According to GGA-PBEsol, Si2GeSn (#8) (-0.5% uniaxial strain along [010]) has a strain-induced change in total energy of 0.200 meV/atom and an applied uniaxial stress (σ > 0 for tension) of -0.500 GPa.

At the AM05 level, Ag2SiS3 (#9) (-1% uniaxial strain along [010]) shows a strain-induced change in total energy of 0.365 meV/atom and an applied uniaxial stress (σ > 0 for tension) of -0.604 GPa.

At the CHGNet 0.3.0+D3(BJ) (machine-learned potential) level, MgCdS2 (#156) (-2% uniaxial strain along [1-100]) shows a strain-induced change in total energy of 0.574 meV/atom and an applied uniaxial stress (σ > 0 for tension) of -0.347 GPa.

At the GGA-PBEsol level, Ca6ZrSe8 (Fm-3m) (-1.2% biaxial strain in the (111) plane) shows a strain-induced change in total energy of 2.046 meV/atom and an average of the two in-plane principal stresses (tension taken as positive) of -1.054 GPa.

According to MACE-MPA-0+D3(BJ) (machine-learned potential), NdHI2 (#194) (+1.5% shear strain between [11-20] and [0001]) has a strain-induced change in total energy of 0.149 meV/atom and a shear stress component of 0.113 GPa.

According to MN15, CaSn2S3 (#139) (+1.5% uniaxial strain along [100]) has a strain-induced change in total energy of 1.455 meV/atom and an applied uniaxial stress (σ > 0 for tension) of 1.043 GPa.

According to PET-OMat-S (machine-learned potential), Nb2ZnC (P63/mmc) (-1% biaxial strain in the (10-10) plane) has a strain-induced change in total energy of 2.295 meV/atom and an average of the two in-plane principal stresses (tension taken as positive) of -2.551 GPa.

At the N12 level, AgCuIn2Te4 (I-42m) (+2% biaxial strain in the (001) plane) shows a strain-induced change in total energy of 3.530 meV/atom and an average of the two in-plane principal stresses (tension taken as positive) of 0.928 GPa.

According to r²SCAN, SnSi7 (#8) (-0.8% biaxial strain in the (001) plane) has a strain-induced change in total energy of 1.588 meV/atom and an average of the two in-plane principal stresses (tension taken as positive) of -1.478 GPa.

According to SevenNet-l3i5 (machine-learned potential), LaIn2BiTe4 (P2/m) (+3.6% biaxial strain in the (001) plane) has a strain-induced change in total energy of 8.443 meV/atom and an average of the two in-plane principal stresses (tension taken as positive) of 0.953 GPa.

At the r²SCAN level, SnGeSe4 (C2) (-1% uniaxial strain along [100]) shows a strain-induced change in total energy of 0.119 meV/atom and an applied uniaxial stress (σ > 0 for tension) of -0.128 GPa.

At the MACE-MPA-0+D3(BJ) (machine-learned potential) level, trirutile magnesium tantalate (-1.6% uniaxial strain along [110]) shows a strain-induced change in total energy of 3.338 meV/atom and an applied uniaxial stress (σ > 0 for tension) of -5.853 GPa.

According to rVV10, SnS2 (tin disulfide) (#166) (+1.6% biaxial strain in the (0001) plane, other dimensions held) has a strain-induced change in total energy of 5.352 meV/atom and an average of the two in-plane principal stresses (tension taken as positive) of 2.187 GPa.

At the optB88-vdW level, YLu2F3Br6 (#12) (+1% uniaxial strain along [001], other dimensions held) shows a strain-induced change in total energy of 0.499 meV/atom and an applied uniaxial stress (σ > 0 for tension) of 0.578 GPa.

At the r2SCAN+rVV10 level, SnB2TiO6 (#148) (+1.6% biaxial strain in the (11-20) plane, other dimensions held) shows a strain-induced change in total energy of 4.963 meV/atom and an average of the two in-plane principal stresses (tension taken as positive) of 4.352 GPa.

At the GGA-PBEsol level, Ga2CS (#122) (-1.2% biaxial strain in the (100) plane) shows a strain-induced change in total energy of 2.605 meV/atom and an average of the two in-plane principal stresses (tension taken as positive) of -2.256 GPa.

At the PET-OMat-S (machine-learned potential) level, AgP2 (silver diphosphide) (#14) (+2% biaxial strain in the (100) plane, other dimensions held) shows a strain-induced change in total energy of 6.765 meV/atom and an average of the two in-plane principal stresses (tension taken as positive) of 2.730 GPa.

According to r²SCAN, Sr2AlNbO6 (strontium aluminum niobate) (#87) (+2.4% uniaxial strain along [110]) (remark: doubtful) has a strain-induced change in total energy of 4.932 meV/atom and an applied uniaxial stress (σ > 0 for tension) of 5.379 GPa.

At the MACE-MPA-0+D3(BJ) (machine-learned potential) level, ScInS2 (#166) (-1% biaxial strain in the (0001) plane) shows a strain-induced change in total energy of 1.505 meV/atom and an average of the two in-plane principal stresses (tension taken as positive) of -1.152 GPa.

According to r²SCAN, NaLi3B2F10 (#12) (+0.5% biaxial strain in the (001) plane) has a strain-induced change in total energy of 0.144 meV/atom and an average of the two in-plane principal stresses (tension taken as positive) of 0.430 GPa.

According to MACE-MPA-0 (machine-learned potential), K2TaNbO6 (#44) (+1% biaxial strain in the (010) plane) has a strain-induced change in total energy of 1.412 meV/atom and an average of the two in-plane principal stresses (tension taken as positive) of 1.605 GPa.

At the HSE level, ZrAl2 (zirconium dialuminide) (#191) (-4.5% uniaxial strain along [1-100]) (remark: doubtful) shows a strain-induced change in total energy of 17.89 meV/atom.

According to PET-OMat-S (machine-learned potential), Mg2ZrN2 (#164) (-3% uniaxial strain along [0001], other dimensions held) has a strain-induced change in total energy of 6.648 meV/atom and an applied uniaxial stress (σ > 0 for tension) of -5.242 GPa.

According to PET-OMat-S (machine-learned potential), InAl2P2Sb (#8) (+2.4% uniaxial strain along [100], other dimensions held) has a strain-induced change in total energy of 5.258 meV/atom and an applied uniaxial stress (σ > 0 for tension) of 2.743 GPa.